Calculated properties

According to r²SCAN, nitrogen substituting for oxygen in amorphous indium gallium zinc oxide (In:Ga:Zn = 1:1:2) (mean value over the sites) (remark: a learned potential made the glass; not checked against measurements, and a related check on crystals missed) has a reaction energy for filling the oxygen vacancy with ½N2 (charge state 0 → -1, Fermi level at the CBM, negative if favorable) of 0.35 eV and a reaction energy for filling the oxygen vacancy with ½N2 (charge state +2 → -1, Fermi level at the CBM, negative if favorable) of 0.30 eV.
At the HISS level, N_O in amorphous In-Ga oxide (In:Ga = 1:2) (O site, first-shell Ga at 1.88, 1.94, 2.03 and 2.07 Å in the undefected cell) (remark: a learned potential made the glass; not checked against measurements, and a related check on crystals missed; one site in one model) shows a reaction energy for filling the oxygen vacancy with ½N2 (charge state 0 → -1, Fermi level at the CBM, negative if favorable) of -0.32 eV and a reaction energy for filling the oxygen vacancy with ½N2 (charge state +2 → -1, Fermi level at the CBM, negative if favorable) of -1.14 eV.
At the HSE06 (relaxed in HSE06) level, nitrogen substituting for oxygen in amorphous indium gallium zinc oxide (In:Ga:Zn = 1:1:4) (mean value over the sites) (remark: a learned potential made the glass; not checked against measurements, and a related check on crystals missed; the sites that gave a value needn't be typical) shows a reaction energy for filling the oxygen vacancy with ½N2 (charge state 0 → -1, Fermi level at the CBM, negative if favorable) of 0.36 eV and a reaction energy for filling the oxygen vacancy with ½N2 (charge state +2 → -1, Fermi level at the CBM, negative if favorable) of -0.15 eV.
According to HSE06 (relaxed in HSE06), N on O's site in amorphous In-Ga-Zn oxide (In:Ga:Zn = 3:1:2) (at an O site originally bonded to Ga at 1.95 Å, In at 2.08 Å, In at 2.19 Å, In at 2.27 Å) (remark: a learned potential made the glass; not checked against measurements, and a related check on crystals missed; one site in one model) has a reaction energy for filling the oxygen vacancy with ½N2 (charge state 0 → -1, Fermi level at the CBM, negative if favorable) of 0.81 eV and a reaction energy for filling the oxygen vacancy with ½N2 (charge state +2 → -1, Fermi level at the CBM, negative if favorable) of -0.59 eV.
According to HSE06 (relaxed in HSE06), chlorine substituting for oxygen in amorphous indium gallium zinc oxide (In:Ga:Zn = 2:1:2) (O site, original bond lengths Ga–O 1.94 Å, Zn–O 1.98 and 1.99 Å, In–O 2.22 Å) (remark: a learned potential made the glass; not checked against measurements; one site in one model) has a reaction energy for filling the oxygen vacancy with ½Cl2 (charge state 0 → +1, Fermi level at the CBM, negative if favorable) of -2.10 eV.
At the HISS level, substitutional F at the O site in amorphous InGaZnO4 (fourfold O site in the pristine host, with Ga at 1.89 Å, Zn at 2.07 and 2.15 Å, and In at 2.13 Å) (remark: a learned potential made the glass; not checked against measurements; one site in one model) shows a reaction energy for filling the oxygen vacancy with ½F2 (charge state 0 → +1, Fermi level at the CBM, negative if favorable) of -4.20 eV and a reaction energy for filling the oxygen vacancy with ½F2 (charge state +2 → +1, Fermi level at the CBM, negative if favorable) of -4.60 eV.
At the HSE06 (relaxed in HSE06) level, nitrogen substituting for oxygen in amorphous indium gallium zinc oxide (In:Ga:Zn = 2:1:1) (first shell of the O site before the defect is introduced: Zn at 1.94 Å, In at 2.12, 2.14 and 2.19 Å) (remark: a learned potential made the glass; not checked against measurements, and a related check on crystals missed; one site in one model) shows a reaction energy for filling the oxygen vacancy with ½N2 (charge state 0 → -1, Fermi level at the CBM, negative if favorable) of 0.25 eV and a reaction energy for filling the oxygen vacancy with ½N2 (charge state +2 → -1, Fermi level at the CBM, negative if favorable) of -0.11 eV.
At the r²SCAN level, N_O in amorphous Ga-Zn oxide (Ga:Zn = 1:2) (O site, first-shell Zn at 1.90, 1.92, 1.95 and 2.04 Å in the undefected cell) (remark: a learned potential made the glass; not checked against measurements, and a related check on crystals missed; one site in one model) shows a reaction energy for filling the oxygen vacancy with ½N2 (charge state 0 → -1, Fermi level at the CBM, negative if favorable) of 0.55 eV and a reaction energy for filling the oxygen vacancy with ½N2 (charge state +2 → -1, Fermi level at the CBM, negative if favorable) of 0.32 eV.
At the HSE level, N_O in amorphous In-Zn oxide (In:Zn = 2:1) (on a fourfold-coordinated O site with Zn (1.96, 2.04 Å) and In (2.13, 2.20 Å) neighbors in the defect-free host) (remark: a learned potential made the glass; not checked against measurements, and a related check on crystals missed; one site in one model) shows a reaction energy for filling the oxygen vacancy with ½N2 (charge state 0 → -1, Fermi level at the CBM, negative if favorable) of 0.98 eV and a reaction energy for filling the oxygen vacancy with ½N2 (charge state +2 → -1, Fermi level at the CBM, negative if favorable) of 1.62 eV.
At the HSE06 (relaxed in HSE06) level, F_O in amorphous In-Zn oxide (In:Zn = 1:1) (O site originally coordinated by three Zn at 1.92, 1.96 and 2.04 Å and one In at 2.21 Å) (remark: a learned potential made the glass; not checked against measurements; one site in one model; includes a lasting rearrangement of the glass) shows a reaction energy for filling the oxygen vacancy with ½F2 (charge state 0 → +1, Fermi level at the CBM, negative if favorable) of -4.88 eV and a reaction energy for filling the oxygen vacancy with ½F2 (charge state +2 → +1, Fermi level at the CBM, negative if favorable) of -4.10 eV.
According to r²SCAN, nitrogen substituting for oxygen in amorphous indium gallium zinc oxide (In:Ga:Zn = 3:2:1) (O site, originally CN = 3 with r(O–Ga) = 1.86, 1.95 Å and r(O–In) = 2.15 Å) (remark: a learned potential made the glass; not checked against measurements, and a related check on crystals missed; one site in one model) has a reaction energy for filling the oxygen vacancy with ½N2 (charge state 0 → -1, Fermi level at the CBM, negative if favorable) of -0.21 eV and a reaction energy for filling the oxygen vacancy with ½N2 (charge state +2 → -1, Fermi level at the CBM, negative if favorable) of 0.67 eV.
According to DD-PBE0, F on O's site in amorphous Ga2O3 (at an O site originally bonded to Ga at 1.82 Å, Ga at 1.84 Å, Ga at 1.89 Å) (remark: a learned potential made the glass; not checked against measurements; one site in one model) has a reaction energy for filling the oxygen vacancy with ½F2 (charge state 0 → +1, Fermi level at the CBM, negative if favorable) of -3.04 eV and a reaction energy for filling the oxygen vacancy with ½F2 (charge state +2 → +1, Fermi level at the CBM, negative if favorable) of -5.33 eV.
According to HSE06 (relaxed in HSE06), F on O's site in amorphous In-Ga oxide (In:Ga = 3:1) (at an O site originally bonded to Ga at 1.82 Å, In at 2.23 Å, In at 2.24 Å) (remark: a learned potential made the glass; not checked against measurements; one site in one model) has a reaction energy for filling the oxygen vacancy with ½F2 (charge state 0 → +1, Fermi level at the CBM, negative if favorable) of -4.47 eV and a reaction energy for filling the oxygen vacancy with ½F2 (charge state +2 → +1, Fermi level at the CBM, negative if favorable) of -4.64 eV.
At the DD-PBE0 level, Cl on O's site in amorphous In-Ga-Zn oxide (In:Ga:Zn = 1:3:6) (at an O site originally bonded to In at 2.12 Å, Zn at 2.15 Å, In at 2.29 Å, In at 2.41 Å) (remark: a learned potential made the glass; not checked against measurements; one site in one model; includes a lasting rearrangement of the glass) shows a reaction energy for filling the oxygen vacancy with ½Cl2 (charge state 0 → +1, Fermi level at the CBM, negative if favorable) of -2.12 eV and a reaction energy for filling the oxygen vacancy with ½Cl2 (charge state +2 → +1, Fermi level at the CBM, negative if favorable) of -2.96 eV.
According to r²SCAN, N_O in amorphous In-Zn oxide (In:Zn = 5:1) (at the oxygen site whose three bonds to indium measured 2.06, 2.13 and 2.24 Å before defect formation) (remark: a learned potential made the glass; not checked against measurements, and a related check on crystals missed; one site in one model; in a larger cell the conduction band may take its electrons) has a reaction energy for filling the oxygen vacancy with ½N2 (charge state 0 → -1, Fermi level at the CBM, negative if favorable) of 1.41 eV.
At the HSE06 (relaxed in HSE06) level, F_O in amorphous Ga-Zn oxide (Ga:Zn = 5:1) (O site, originally CN = 3 with r(O–Ga) = 1.81, 1.84 Å and r(O–Zn) = 2.08 Å) (remark: a learned potential made the glass; not checked against measurements; one site in one model) shows a reaction energy for filling the oxygen vacancy with ½F2 (charge state 0 → +1, Fermi level at the CBM, negative if favorable) of -3.19 eV and a reaction energy for filling the oxygen vacancy with ½F2 (charge state +2 → +1, Fermi level at the CBM, negative if favorable) of -4.61 eV.
According to HSE, nitrogen substituting for oxygen in amorphous indium gallium zinc oxide (In:Ga:Zn = 1:3:2) (first shell of the O site before the defect is introduced: Ga at 1.82 Å, Zn at 1.99, 2.00 and 2.02 Å) (remark: a learned potential made the glass; not checked against measurements, and a related check on crystals missed; one site in one model) has a reaction energy for filling the oxygen vacancy with ½N2 (charge state 0 → -1, Fermi level at the CBM, negative if favorable) of -0.03 eV and a reaction energy for filling the oxygen vacancy with ½N2 (charge state +2 → -1, Fermi level at the CBM, negative if favorable) of -0.42 eV.
According to HSE, N_O in amorphous Ga-Zn oxide (Ga:Zn = 1:1) (oxygen site, original nearest neighbors: Ga 1.80 Å, Zn 1.85 Å, Zn 1.96 Å) (remark: a learned potential made the glass; not checked against measurements, and a related check on crystals missed; one site in one model) has a reaction energy for filling the oxygen vacancy with ½N2 (charge state 0 → -1, Fermi level at the CBM, negative if favorable) of 0.42 eV and a reaction energy for filling the oxygen vacancy with ½N2 (charge state +2 → -1, Fermi level at the CBM, negative if favorable) of -1.21 eV.
At the r²SCAN level, N_O in amorphous In-Zn oxide (In:Zn = 1:5) (O site originally coordinated by three Zn at 2.02, 2.04 and 2.05 Å and one In at 2.30 Å) (remark: a learned potential made the glass; not checked against measurements, and a related check on crystals missed; one site in one model) shows a reaction energy for filling the oxygen vacancy with ½N2 (charge state 0 → -1, Fermi level at the CBM, negative if favorable) of 0.11 eV and a reaction energy for filling the oxygen vacancy with ½N2 (charge state +2 → -1, Fermi level at the CBM, negative if favorable) of 0.68 eV.
At the HSE06 (relaxed in HSE06) level, N on O's site in amorphous In-Ga-Zn oxide (In:Ga:Zn = 4:2:3) (at an O site originally bonded to In at 2.05 Å, In at 2.10 Å, In at 2.11 Å) (remark: a learned potential made the glass; not checked against measurements, and a related check on crystals missed; one site in one model) shows a reaction energy for filling the oxygen vacancy with ½N2 (charge state 0 → -1, Fermi level at the CBM, negative if favorable) of 1.23 eV and a reaction energy for filling the oxygen vacancy with ½N2 (charge state +2 → -1, Fermi level at the CBM, negative if favorable) of 0.72 eV.
At the DD-PBE0 level, fluorine substituting for oxygen in amorphous indium gallium zinc oxide (In:Ga:Zn = 4:1:1) (first shell of the O site before the defect is introduced: Zn at 2.02 Å, In at 2.16, 2.16 and 2.39 Å) (remark: a learned potential made the glass; not checked against measurements; one site in one model) shows a reaction energy for filling the oxygen vacancy with ½F2 (charge state 0 → +1, Fermi level at the CBM, negative if favorable) of -4.52 eV and a reaction energy for filling the oxygen vacancy with ½F2 (charge state +2 → +1, Fermi level at the CBM, negative if favorable) of -4.67 eV.
At the r²SCAN level, nitrogen substituting for oxygen in amorphous indium gallium zinc oxide (In:Ga:Zn = 1:2:1) (on the O site with neighbors Ga (1.84 Å), Ga (1.93 Å), In (2.10 Å) and Zn (2.30 Å) in the pristine host) (remark: a learned potential made the glass; not checked against measurements, and a related check on crystals missed; one site in one model) shows a reaction energy for filling the oxygen vacancy with ½N2 (charge state 0 → -1, Fermi level at the CBM, negative if favorable) of -0.08 eV and a reaction energy for filling the oxygen vacancy with ½N2 (charge state +2 → -1, Fermi level at the CBM, negative if favorable) of -0.31 eV.
At the HSE level, Cl_O in amorphous Ga-Zn oxide (Ga:Zn = 1:5) (O site, originally CN = 3 with r(O–Ga) = 1.80, 1.82 Å and r(O–Zn) = 1.96 Å) (remark: a learned potential made the glass; not checked against measurements; one site in one model) shows a reaction energy for filling the oxygen vacancy with ½Cl2 (charge state 0 → +1, Fermi level at the CBM, negative if favorable) of -0.50 eV and a reaction energy for filling the oxygen vacancy with ½Cl2 (charge state +2 → +1, Fermi level at the CBM, negative if favorable) of -2.13 eV.
At the HISS level, substitutional N at the O site in amorphous In2O3 (mean value over the sites) (remark: a learned potential made the glass; not checked against measurements, and a related check on crystals missed; the sites that gave a value needn't be typical) shows a reaction energy for filling the oxygen vacancy with ½N2 (charge state 0 → -1, Fermi level at the CBM, negative if favorable) of 0.47 eV and a reaction energy for filling the oxygen vacancy with ½N2 (charge state +2 → -1, Fermi level at the CBM, negative if favorable) of 0.94 eV.
At the HSE level, F_O in amorphous In-Ga oxide (In:Ga = 1:1) (on a fourfold-coordinated O site with Ga (1.82, 2.01 Å) and In (2.16, 2.20 Å) neighbors in the defect-free host) (remark: a learned potential made the glass; not checked against measurements; one site in one model) shows a reaction energy for filling the oxygen vacancy with ½F2 (charge state 0 → +1, Fermi level at the CBM, negative if favorable) of -4.13 eV and a reaction energy for filling the oxygen vacancy with ½F2 (charge state +2 → +1, Fermi level at the CBM, negative if favorable) of -3.55 eV.
According to HISS, fluorine substituting for oxygen in amorphous indium gallium zinc oxide (In:Ga:Zn = 5:1:3) (oxygen site, original nearest neighbors: Zn 1.99 Å, In 2.05 Å, In 2.09 Å) (remark: a learned potential made the glass; not checked against measurements; one site in one model) has a reaction energy for filling the oxygen vacancy with ½F2 (charge state 0 → +1, Fermi level at the CBM, negative if favorable) of -4.47 eV and a reaction energy for filling the oxygen vacancy with ½F2 (charge state +2 → +1, Fermi level at the CBM, negative if favorable) of -5.31 eV.
According to DD-PBE0, F on O's site in amorphous In-Zn oxide (In:Zn = 1:2) (at an O site originally bonded to Zn at 1.92 Å, Zn at 1.99 Å, Zn at 2.06 Å, In at 2.28 Å) (remark: a learned potential made the glass; not checked against measurements; one site in one model; includes a lasting rearrangement of the glass) has a reaction energy for filling the oxygen vacancy with ½F2 (charge state 0 → +1, Fermi level at the CBM, negative if favorable) of -4.31 eV and a reaction energy for filling the oxygen vacancy with ½F2 (charge state +2 → +1, Fermi level at the CBM, negative if favorable) of -4.50 eV.
According to r²SCAN, N_O in amorphous In-Ga oxide (In:Ga = 2:1) (O site, first-shell In at 2.12, 2.15, 2.24 and 2.26 Å in the undefected cell) (remark: a learned potential made the glass; not checked against measurements, and a related check on crystals missed; one site in one model) has a reaction energy for filling the oxygen vacancy with ½N2 (charge state 0 → -1, Fermi level at the CBM, negative if favorable) of 0.39 eV and a reaction energy for filling the oxygen vacancy with ½N2 (charge state +2 → -1, Fermi level at the CBM, negative if favorable) of 0.78 eV.
At the HSE level, N_O in amorphous In-Ga oxide (In:Ga = 1:5) (O site, originally CN = 3 with r(O–Ga) = 1.87, 1.89 Å and r(O–In) = 2.13 Å) (remark: a learned potential made the glass; not checked against measurements, and a related check on crystals missed; one site in one model) shows a reaction energy for filling the oxygen vacancy with ½N2 (charge state 0 → -1, Fermi level at the CBM, negative if favorable) of -0.77 eV.